{"compound": "Ag3Al5", "space_group": "P2/m, no. 10", "system": "V_Al[0] center (next to 4 Ag and 8 Al), supercell of 32 atoms, under silver-rich conditions", "method": "HSE06", "remark": "doubtful: it includes the strain energy of another functional's geometry", "E_f [eV]": 0.64}
{"compound": "HfTi3Bi2P2(11-20) slab", "space_group": "P3m1, no. 156", "system": "slab thickness = 3.7 Å", "method": "BEEF-vdW", "remark": "doubtful: it includes the strain energy of another functional's geometry", "γ_surf [J/m2]": 1.00}
{"compound": "TaIr2", "space_group": "Cmmm", "system": "(010) surface, 6.0 Å film", "method": "SCAN+rVV10", "D(E) averaged from about 0.2 eV below to about 0.2 eV above EF [states/eV per atom]": 1.014}
{"compound": "strontium metasilicate", "space_group": "Pna21, no. 33", "system": "Ge_Si center, 1 out of 8", "method": "PBEsol", "substitution energy E_sub [eV]": 3.59}
{"compound": "BaHOBr(010) slab", "space_group": "Pnma, no. 62", "system": "slab thickness = 6.5 Å", "method": "PBEsol", "ionization energy [eV]": 5.79}
{"compound": "ordered In0.5Al0.5N", "space_group": "Pmn21, no. 31", "system": "In_Al[0] center (site 2 of 2), 32-atom simulation cell", "method": "r2SCAN", "average displacement of first-nearest-neighbor atoms away from the defect site [angstrom]": 0.183, "maximum displacement of a host atom from its unrelaxed position [angstrom]": 0.228}
{"compound": "MgCd3Te4", "space_group": "Pmm2", "system": "I substituting for Te (next to 4 Cd), 6.25% I", "method": "HSE06", "calculated widest band gap in the vicinity of the Fermi level [eV]": 1.791, "calculated energy of the lowest unoccupied state relative to the highest occupied state [eV]": 0.000}
{"compound": "Li3SmBi2", "space_group": "P-3m1", "system": "(11-20) surface, 9.4 Å film", "method": "PBEsol", "net magnetic moment μ [μB per atom]": 0.91}
{"compound": "CdSbSe2I", "space_group": "C2/m, no. 12", "method": "PBEsol", "E_form [eV per atom]": -0.46}
{"compound": "tetragonal yttrium dicarbide", "space_group": "I4/mmm, no. 139", "system": "O_C center, 1 out of 16", "method": "PBEsol", "substitution energy E_sub [eV]": -2.48}
{"compound": "In7AlP4As4", "space_group": "Cmm2", "system": "neutral As vacancy (next to 4 In), 32-atom cell, from the pure elements", "method": "r2SCAN+D3(BJ)-ATM", "E_f [eV]": 2.94}
{"compound": "Mg3CdZn2Te6", "space_group": "Cm, no. 8", "method": "PET-MAD-S 1.6 (machine-learned potential)", "shear modulus (VRH average) [GPa]": 15.24, "Young's modulus (Voigt–Reuss–Hill average) [GPa]": 40.44, "VRH Poisson's ratio": 0.327}
{"compound": "LaO2(010) slab", "space_group": "C2/m, no. 12", "system": "slab thickness = 8.2 Å", "method": "MVS", "E_vac − E_CBM [eV]": 0.45}
{"compound": "La8Rh3Co", "space_group": "R-3m, no. 166", "system": "Sr_La center (next to 3 Rh), 1 out of 16", "method": "r2SCAN", "lattice parameter along the a axis [angstrom]": 8.435, "unit-cell parameter c [angstrom]": 18.68, "average distance from the dopant site to its 3 nearest neighbors [angstrom]": 3.048, "ΔV/V (per-atom volumes) [%]": 1.364}
{"compound": "PtCoGe", "space_group": "P3m1", "system": "neutral Co vacancy (14-fold site), 36-atom cell", "method": "r2SCAN", "remark": "doubtful: it relaxed to a cell whose proportions differ from the given one's by over 8%", "D(E) averaged from about 0.4 eV below to about 0.4 eV above EF [states/eV per atom]": 0.490, "near-EF spin polarization [%]": -36.93, "total magnetic moment per cell [μ_B]": 13.74, "maximum spin magnetic moment on a single atom [μ_B]": 1.811}
{"compound": "Li4CuCl5", "space_group": "R3m, no. 160", "method": "LDA", "calculated widest band gap in the vicinity of the Fermi level [eV]": 1.744, "calculated energy of the lowest unoccupied state relative to the highest occupied state [eV]": 1.744}
{"compound": "Lu2Zr2O7(110) slab", "space_group": "C2/m, no. 12", "system": "slab thickness = 10.9 Å", "method": "HSE06", "γ_surf [J/m2]": 1.20}
{"compound": "ZrTiTa2Si8", "space_group": "C2, no. 5", "system": "Nb_Ta center, 1 out of 6", "method": "PBEsol", "substitution energy E_sub [eV]": -0.40}
{"compound": "MnBiO4(110) slab", "space_group": "I41/amd, no. 141", "system": "slab thickness = 7.7 Å", "method": "r2SCAN+rVV10", "maximum spin magnetic moment on a single atom [μ_B]": 2.247}
{"compound": "TiSnSe4", "space_group": "P-1, no. 2", "system": "In_Sn center, 1 out of 4", "method": "r2SCAN+D3(BJ)-ATM", "D(E) averaged from about 0.4 eV below to about 0.4 eV above EF [states/eV per atom]": 0.359}
{"compound": "SrO4Cl2", "space_group": "Ccce, no. 68", "method": "vdW-DF3-opt2", "average electron effective mass [mₑ]": 0.74}
{"compound": "WMo2S6", "system": "nanosheet", "method": "HSE03", "ionization energy [eV]": 6.22}
{"compound": "Cr2Fe", "space_group": "Fmmm, no. 69", "method": "MEAM (force field)", "softest optical mode frequency at q = 0 (negative if unstable) [cm^-1]": 112.3}
{"compound": "CoNi2(001) slab", "space_group": "I41/amd, no. 141", "system": "slab thickness = 5.2 Å", "method": "PBEsol+DMFT", "largest screened d-shell local moment in the paramagnetic phase [μ_B]": 1.811, "largest equal-time local magnetic moment of any d shell [μ_B]": 1.933}
{"compound": "elemental sodium", "space_group": "Im-3m, no. 229", "method": "LDA", "remark": "doubtful", "D(E) averaged from about 0.4 eV below to about 0.4 eV above EF [states/eV per atom]": 0.518}
{"compound": "Mg4Sc5Al", "space_group": "P4/mmm, no. 123", "method": "r2SCAN", "D(E) averaged from about 0.2 eV below to about 0.2 eV above EF [states/eV per atom]": 0.903}
{"compound": "Mo12PtAg2Al", "space_group": "P2/m, no. 10", "method": "r2SCAN", "lattice parameter along the a axis [angstrom]": 7.063, "b-axis lattice constant [angstrom]": 4.986, "unit-cell parameter c [angstrom]": 7.065}
{"compound": "Cu2ZnGeTe4", "space_group": "I-42m", "system": "Zr substituting for Zn, 1 in 4", "method": "LDA", "remark": "doubtful", "total magnetic moment per cell [μ_B]": 0.348, "maximum spin magnetic moment on a single atom [μ_B]": 0.097}
{"compound": "Mg2Zn2Se3Te", "space_group": "Cm, no. 8", "method": "DD-r2SCANH", "calculated widest band gap in the vicinity of the Fermi level [eV]": 2.863, "calculated energy of the lowest unoccupied state relative to the highest occupied state [eV]": 2.863}
{"compound": "Ca2ScPd3As4", "space_group": "P-4m2, no. 115", "system": "Ti_Sc center, 1 out of 4", "method": "r2SCAN+SOC", "D(E) averaged from about 0.4 eV below to about 0.4 eV above EF [states/eV per atom]": 0.343}
{"compound": "ordered Cd0.6Hg0.4Se(11-20) slab", "space_group": "R3m, no. 160", "system": "slab thickness = 4.3 Å", "method": "AM05", "ionization energy [eV]": 5.43}
{"compound": "Mg2ZrFeRh4", "space_group": "P4/mmm, no. 123", "system": "Cu_Mg center (site 1 of 2), 1 out of 8", "method": "r2SCAN+rVV10", "remark": "doubtful: it includes the strain energy of another functional's geometry", "substitution energy E_sub [eV]": 1.26}